Simulation summary

compound	symmetry	system	functional	calculated direct band gap [eV]	experiment
Zn3S2Se	P63mc	at 2 GPa	evGW0@r2SCAN	3.333	-
germanium diselenide	I4̄2d, no. 122	(110) in-plane biaxial strain of -0.5%	HISS	3.212	unstrained GeSe2 (P21/c): band gap = 2.5 eV (crystalline)